{"compound": "GdCuO2", "space_group": "R-3m", "system": "temperature: 300, mass of: Gd, mass: 56.0", "method": "Boltzmann equation in the hybrid HSE06, with Gd's mass set to 56", "remark": "without scattering by spins", "mean lattice thermal conductivity at 300 K by the Boltzmann equation in HSE06, with one element's mass changed [W/(m K)]": 23.43, "lattice thermal conductivity in its best direction at 300 K by the Boltzmann equation in HSE06, with one element's mass changed [W/(m K)]": 30.50, "lattice thermal conductivity in its worst direction at 300 K by the Boltzmann equation in HSE06, with one element's mass changed [W/(m K)]": 19.89, "ratio of the best direction's lattice thermal conductivity to the worst's at 300 K by the Boltzmann equation in HSE06, with one element's mass changed": 1.53, "mean lattice thermal conductivity with one isotope of each element at 300 K by the Boltzmann equation in HSE06, with one element's mass changed [W/(m K)]": 24.16, "lattice thermal conductivity along a at 300 K by the Boltzmann equation in HSE06, with one element's mass changed [W/(m K)]": 19.89}
{"compound": "magnesium orthovanadate", "space_group": "R-3m, rhombohedral", "system": "temperature: 300, grain: 20, mass of: Mg, mass: 114.8", "method": "Boltzmann equation in the hybrid HSE06, with Mg's mass set to 114.8", "mean lattice thermal conductivity at 300 K by the Boltzmann equation in HSE06, with one element's mass changed [W/(m K)]": 5.14, "lattice thermal conductivity in its best direction at 300 K by the Boltzmann equation in HSE06, with one element's mass changed [W/(m K)]": 5.64, "lattice thermal conductivity in its worst direction at 300 K by the Boltzmann equation in HSE06, with one element's mass changed [W/(m K)]": 4.90, "ratio of the best direction's lattice thermal conductivity to the worst's at 300 K by the Boltzmann equation in HSE06, with one element's mass changed": 1.15, "mean lattice thermal conductivity with one isotope of each element at 300 K by the Boltzmann equation in HSE06, with one element's mass changed [W/(m K)]": 5.23, "mean width of the phonons, as a share of their frequency, at 300 K by the Boltzmann equation in HSE06, with one element's mass changed [%]": 2.93}